Computed values

ScCo3B2 [P6/mmm], Mg substituting for Sc, 1 in 6 | GGA-PBEsol | substitution energy E_sub 1.76 eV
tetragonal lutetium niobate [I4_1/amd] | HSE | absorption edge at α = 10 μm⁻¹ 6.655 eV | reflectance R at λ = 589 nm 10.32 % | refractive index at 589 nm 1.947 | imaginary part of the refractive index at 589 nm 0.000 | refractive index at 193 nm 2.603 | imaginary part of the refractive index at 193 nm 0.094
Y3PtPd2In3 [P-62m], (10-10) surface, 6.6 Å film | HSE (remark: doubtful) | N(E) within ~0.2 eV of E_F 0.477 states/eV per atom
AgAlGeO4 [I-4], Pb substituting for Al, 1 in 5 | r2SCAN+rVV10 | total spin moment per cell 1 μ_B | max. atomic spin moment m_s 0.146 μ_B
rhombohedral AuSn2Sb [R-3m], neutral interstitial hydrogen, 28-atom cell, μ_i = μ_i(pure element) | HSE (remark: doubtful: it includes the strain energy of another functional's geometry) | formation energy E_f 0.85 eV
Hf2S [P-3m1], Zr substituting for Hf, 1 in 18 | HSE | N(E) within ~0.4 eV of E_F 0.246 states/eV per atom
TaAl6 [I4/mmm] | r²SCAN | lattice parameter a 2.813 Å | unit-cell parameter c 28.58 Å | theoretical density 5.035 g/cc | average distance from each atom to its closest neighbor 2.813 Å | shortest interatomic distance 2.813 Å
triclinic RbMnO2 [P-1], neutral rubidium vacancy (7-fold site), 24-atom cell, μ_i = μ_i(pure element) | r2SCAN+rVV10 (remark: not the ground state) | formation energy E_f 2.42 eV
hexagonal Zr3CoNi2Al3 [P-62m], (10-10) facet, t_film = 11.7 Å | HSE12 (remark: doubtful: it includes the strain energy of another functional's geometry) | E_surf 2.20 J m⁻²
monoclinic H4MnO2Br2 [C2/m], neutral hydrogen vacancy, 36-atom cell, μ_i = μ_i(pure element) | HSE (remark: not the ground state; doubtful: it includes the strain energy of another functional's geometry) | formation energy E_f 2.13 eV
hexagonal Zr6Ga2Al [P-62m], (10-10) facet, t_film = 19.5 Å | HSE | vacuum work function 3.61 eV
monoclinic BaAuSbTe3 [P2_1/m], (010) facet, t_film = 4.4 Å | vdW-DF2 | ionization energy 4.84 eV
hexagonal ZrCu2Ga [P6_3/mmc], (10-10) facet, t_film = 10.8 Å | HSE | calculated band gap 0.00 eV
rock-salt TiN [Fm-3m] | GGA-PBEsol | ν_H 0.229 | longitudinal wave velocity of the polycrystalline aggregate 10.12 km/s | transverse elastic wave velocity in the polycrystal 5.996 km/s | Debye temperature from elastic wave velocities 940.2 K; vs observed: Poisson's ratio = 0.25, longitudinal speed of sound = 9.4 km/s (Brillouin scattering), transverse speed of sound = 5.72 km/s (Brillouin scattering), Debye temperature = 636 K (rock-salt (B1))
orthorhombic Ti3Ru [Immm], (010) facet, t_film = 4.4 Å | r²SCAN | vacuum work function 4.23 eV
tetragonal LiSrBi [P4/nmm] | GGA-PBEsol | bulk modulus 32 GPa
orthorhombic Fr3RbCu4 [Pmmm] | GGA-PBEsol | atomic volume 35.9 A^3/atom
monoclinic Pd2AuAgSn4 [P2/m] | r²SCAN | N(E) within ~0.4 eV of E_F 0.349 states/eV per atom
tetragonal Ir3Rh5 [P4/mmm] | HISS | calculated band gap 0.00 eV
monoclinic Bi2STeI2 [Pm], two-dimensional (2D) nanosheet, 2 ML | GW (G0W0@PBEsol) | calculated band gap 1.91 eV
monoclinic ZrMo2Se4Te2 [Cm], two-dimensional (2D) nanosheet, 1 monolayer | PET-OMAD-S (machine-learned potential) (remark: doubtful: it includes the strain energy of another functional's geometry) | E_form -0.67 eV/atom
monoclinic In2Al3As5 [Cm], (010) facet, t_film = 8.3 Å | HSE | ionization energy 5.65 eV
monoclinic ScBiSb2Se6 [Cm], two-dimensional (2D) nanosheet, 2 ML | SG4 (remark: doubtful) | electron affinity (EA) 4.38 eV
TiTaNb2C3 [R3m], neutral Ti vacancy, 28-atom cell, from the pure elements | HSE (remark: doubtful: it includes the strain energy of another functional's geometry) | formation energy E_f 6.94 eV